Simulation summary

InOCl (No. 59) / HSE06 hybrid DFT / calculated minimum vertical gap between the valence and conduction bands: 4.11 eV
NaSr2N (P-3m1) / DFT (PBEsol) / theoretical density: 2.86 g cm⁻³ / DOS at the Fermi level: 0.38 per eV per atom